Calculated properties

compound; functional; formation energy [eV per atom]; experimental value
β-thorium disilicide; vdW-DF3-opt2; -0.6; formation enthalpy -174.1 kJ/mol (hexagonal, 298 K)